Task: estimate the DFT (PBEsol) result for NaLaVO<sub>4</sub> in P4/nmm, No. 129 (remark: not the ground state).
Answer: net magnetization 0.1 μB per atom

Task: estimate the HSE06 hybrid DFT result for TaRuFeZn in F-43m.
Answer: net magnetization 0.5 μB per atom